Calculated properties

amorphous InGaZnO$_{4}$ generated with a cooling rate of 3 K/ps, In atom (neighbours O at 2.03, 2.13, 2.16, 2.22 and 2.29 Å; nearest metal Zn at 3.07 Å; 2.91 Å from the defect) at interstitial H (charge +1; as a hydroxyl; nearest metals Zn at 2.4 Å, Zn at 2.4 Å, In at 2.6 Å, Zn at 2.7 Å and In at 2.9 Å)
functional: HSE06 ΔSCF on r2SCAN geometries
remark: not checked against measurements; a learned potential made the glass; without the cell's charged background, about 0.2 eV higher per unit of positive charge
core-level In 3d binding-energy shift (relative to its element's mean in the defect-free film): 0.30 eV